a regular As-As bond near the interface of Al2O3 on As-terminated In0.5Ga0.5As(001), 1.2 Å into the In0.5Ga0.5As from interface 2, the lower As-terminated (001) face of In0.5Ga0.5As against Al2O3, at a site bonded to 1 Al + 1 As + 1 Ga + 1 In
functional: TASK
remark: one site in one model; one charge is only metastable; a lower state of another sort isn't counted; includes a wider rearrangement of the stack; the same calculation in HSE06 missed its lab check
thermodynamic charge transition level ε(+1/0) referenced to the In0.5Ga0.5As valence band maximum: -0.44 eV